DFT results

crystal & space group & case & functional & result \\
\hline
Ga2SeS & P-3m1 & atomically thin sheet, 2 layers thick & r2SCAN+D3(BJ) & electron affinity 3.7 eV \\
Ti2PbBaO6 & Imm2 & Fe_Ti defect, dopant: Fe, 12.5% & DFT (PBE) & calculated widest gap near the Fermi level 0.686 eV; calculated gap between filled and empty levels 0.404 eV \\
NbTiSi4(010) surface & Amm2 & thickness t = 7.0 Å & DFT (PBEsol) & density of states within about 0.2 eV of the Fermi level 0.488 states/eV per atom \\
GaLaBaO4 & P2_12_12_1 & Cd_Ga defect, 1-in-4 replacement & MACE-MPA-0 (machine-learned potential) & substitution energy 3.6 eV \\